First-principles data

LDA run on PtNiSr6 (#149) (remark: doubtful: it includes the strain energy of another functional's geometry) finished: ΔEf = -0.23 eV/atom
HSE06+D3(BJ) run on MoReTiS3Se3 (#8) (remark: doubtful: it includes the strain energy of another functional's geometry) finished: ΔEf = -0.93 eV/atom
PET-OMAD-S (machine-learned potential) run on CuRh4Zr5 (#123) finished: ΔEf = -0.63 eV/atom
r2SCAN-L run on ζ-Sn3Cu10 (#176) (remark: doubtful: it includes the strain energy of another functional's geometry) finished: ΔEf = 0.04 eV/atom
PBEsol run on Y3Au5 (P-62m) finished: ΔEf = -0.83 eV/atom
r2SCAN run on CoSi (C2/m) finished: ΔEf = -0.37 eV/atom; vs measured: CoSi (FeSi type, P213): formation enthalpy -24 kcal/mol
r2SCAN run on NiVGe (#62) finished: ΔEf = -0.35 eV/atom
LDA run on cubic Y2O3 (remark: doubtful: it includes the strain energy of another functional's geometry) finished: ΔEf = -4.05 eV/atom; vs measured: formation enthalpy -455.4 kcal/mol, or -3.95 eV/atom (cubic, 298 K)
mBEEF run on Cr3Si4 (#139) (remark: doubtful: it includes the strain energy of another functional's geometry) finished: ΔEf = -0.11 eV/atom
r2SCAN run on SnSi7C8 (Pmm2) finished: ΔEf = -0.16 eV/atom
PBEsol run on ordered ZrIn0.5Al0.5 (#119) finished: ΔEf = -0.36 eV/atom
LDA run on SnTe2 (#166), freestanding sheet, 1 layer (remark: doubtful: it includes the strain energy of another functional's geometry) finished: ΔEf = -0.05 eV/atom
r2SCAN+D3(BJ)-ATM run on BaCuGa2 (Cmcm) finished: ΔEf = -0.41 eV/atom
vdW-DF2 run on Mg6Si2SO (#12) (remark: doubtful: it relaxed to a cell whose proportions differ from the given one's by over 8%) finished: ΔEf = -0.83 eV/atom
PET-OMAD-S (machine-learned potential) run on BeAg2Cl4 (I-42m) finished: ΔEf = -0.87 eV/atom
r2SCAN+rVV10 run on Ir4Al2InSn3 (Pm) finished: ΔEf = -0.41 eV/atom
PBEsol run on PtNiSi2 (#31) finished: ΔEf = -0.65 eV/atom
SevenNet-0 (machine-learned potential) run on Zn6RhY2 (#164) finished: ΔEf = -0.45 eV/atom
rev-vdW-DF2 run on Pt4TiZrHf2S16 (#12) finished: ΔEf = -0.99 eV/atom
PBEsol run on Sn2InCu (#123) finished: ΔEf = 0.05 eV/atom
PBEsol run on MgCd3O4 (Pmmm) finished: ΔEf = -1.46 eV/atom
r2SCAN+D3(BJ) run on Mo2SSe2Te (#8), freestanding sheet, 1 layer finished: ΔEf = -0.60 eV/atom
BEEF-vdW run on Cd3ZnSSe3 (Amm2) finished: ΔEf = -0.63 eV/atom
optB88-vdW run on Pb2SnSe4 (#8) (remark: doubtful: it includes the strain energy of another functional's geometry) finished: ΔEf = -0.42 eV/atom